DFT results

[DFT-r2SCAN] tetragonal V2ZnO4, copper substituting for zinc, on 1 of 4 sublattice sites (remark: not the ground state): unit-cell edge length a = 5.909 Å, cell parameter along the c axis = 8.373 Å, ⟨d⟩ from the doped site to its 4 NNs = 1.984 Å, ΔV_atom/V_atom = -0.484 %
[DFT-HSE06] Zn3Mg3Ni4Sr2 (Cmmm) (remark: doubtful: the cell and its end members may not have kept one structure): ΔH_mix relative to SrNi2Zn3 (P6/mmm) and SrNi2Mg3 (P6/mmm) = 9.331 meV atom⁻¹
[r2SCAN+SOC] Ca2NiAgC (P4/mmm), B substituting for C, 1 in 6: N(E) within ~0.4 eV of EF = 0.361 states/eV per atom
[DFT-PBEsol] Zn4CoHf5 (110) surface (P4/mmm), t_film = 6.8 Å: surface energy γ = 1.9 J/m²
[PET-MAD-S 1.6 (machine-learned potential)] Hf2Zr2SiC2 (Cmcm): S-wave velocity of the polycrystalline material = 3.489 km s⁻¹, θD from elastic constants = 458.9 K
[vdW-DF-C09] Mn2YSi2 (100) surface (I4/mmm), t_film = 3.8 Å: vacuum work function = 4.1 eV
[DFT-r2SCAN] GaIn2Mg6 (P-62m), neutral carbon interstitial, calculated in a cell of 27 atoms (remark: doubtful): N(E) within ~0.4 eV of EF = 0.328 states/eV per atom
[r2SCAN+D3(BJ)] Ti3Hf2CN4 (I4mm): N(E) within ~0.4 eV of EF = 0.356 states/eV per atom
[DFT-HSE06] InTiHfN (P-3m1): computed band gap = 0.0 eV
[DFT-HSE06] Zn3CdTe4 (010) surface (Cm), t_film = 6.5 Å: ionization energy = 5.7 eV
[PET-OMat-S (machine-learned potential)] α-diplatinum silicide, hafnium substituting for platinum, on 1 of 16 sublattice sites (remark: doubtful): substitution energy = 0.7 eV
[DFT-r2SCAN] PrBa2SbO6 (10-10) surface (R-3), t_film = 3.5 Å (remark: doubtful: the result may have an error that comes from the set-up or the analysis): maximum spin magnetic moment on a single atom = 1.786 Bohr magnetons
[BEEF-vdW] Ti3Sn (Pm-3m), Si substituting for Ti, 1 in 24: substitution energy = -0.3 eV
[HISS] AgSr2 (001) surface (Pnma), t_film = 11.1 Å: N(E) within ~0.2 eV of EF = 0.584 states/eV per atom
[PET-MAD-S 1.6 (machine-learned potential)] Hf2ZrNbN4 (P-6m2): elastic modulus C44 = 156.9 GPa, Voigt-Reuss-Hill Poisson ratio ν_VRH = 0.193, polycrystalline longitudinal elastic wave velocity vl = 6.565 km s⁻¹, S-wave velocity of the polycrystalline material = 4.048 km s⁻¹, θD from elastic constants = 590.6 K
[HISS] Cu2Ti (100) surface (Cmcm), t_film = 3.9 Å: computed band gap = 0.0 eV
[DFT (LDA)] In5Hf2, (100) thin film, ~10 Å thick: vacuum work function = 4.0 eV
[DFT-r2SCAN] Au5Ag4 (I4/mmm), Hg substituting for Au (next to 4 Ag and 8 Au), 1 in 15: N(E) within ~0.4 eV of EF = 0.294 states/eV per atom
[DFT-r2SCAN] Cu3Ni2Co2 (R3m), iron substituting for nickel (site 1 of 2), with 12.5% iron: unit-cell edge length a = 2.488 Å, cell parameter along the c axis = 43.14 Å, ⟨d⟩ from the doped site to its 12 NNs = 2.493 Å, ΔV_atom/V_atom = 0.498 %
[HSEsol] Cu2Mg (P63/mmc): N(E) within ~0.4 eV of EF = 0.290 states/eV per atom
[PET-OMAD-S (machine-learned potential)] CuAu2Y3Mg3 (P-62m): lowest q = 0 optical phonon frequency ν_opt (minus sign if imaginary) = 74.51 cm-1
[DFT-HSE06] ZrTi2C3 (I4/mmm), (110) surface, 8.9 Å film: N(E) within ~0.2 eV of EF = 0.120 states/eV per atom
[DFT-PBEsol] Ag2CdSiS4 (Pmn21), Hg substituting for Cd, 1 in 4: substitution energy = 0.9 eV
[rVV10] BiSbSe2Te (P-1), bromine substituting for selenium (next to 2 Bi and 1 Sb), on 1 of 12 sublattice sites: substitution energy = -0.4 eV
[r2SCAN+rVV10] MnSnSe4 (C2/m), sheet, 2 layers (remark: doubtful: the average over energy may be far from the value at the Fermi level itself, and can even change the other way): N(E) within ~0.2 eV of EF = 0.173 states/eV per atom, spin polarisation near the Fermi level = 39.59 %
[DFT-HSE06] EuRbS2 (R-3m), phosphorus substituting for sulfur, on 1 of 14 sublattice sites (remark: doubtful: the run may have ended in a false, metastable or unconverged electronic or spin state): substitution energy = 3.6 eV
[r2SCAN+D3(BJ)-ATM] WSnAl2O8 (Cm), antimony substituting for tin, on 1 of 4 sublattice sites: computed max. energy gap near EF = 2.045 eV, computed occupied-unoccupied gap = 0.126 eV
[mBEEF] PbSnBeMgP4 (I-4): computed band gap = 1.1 eV
[DFT-r2SCAN] ZnTe (zinc telluride), phosphorus substituting for zinc, on 1 of 16 sublattice sites (remark: doubtful: the cell's symmetry or starting geometry may have kept it from a lower structure): ⟨d⟩ from the doped site to its 4 NNs = 2.812 Å
[DFT-HSE06] Nb5Ta3 (110) surface (P4/mmm), t_film = 9.3 Å: vacuum work function = 4.8 eV
[DD-RSH-CAM+SOC] ZrAg2Sr2S5 (C2/m), neutral zirconium antisite on the strontium site, calculated in a cell of 30 atoms (remark: doubtful): computed max. energy gap near EF = 1.129 eV
[mBEEF] TcCaF6 (Fm-3m), neutral technetium monovacancy, calculated in a cell of 32 atoms (remark: doubtful: the average over energy may be far from the value at the Fermi level itself, and can even change the other way): N(E) within ~0.4 eV of EF = 1.299 states/eV per atom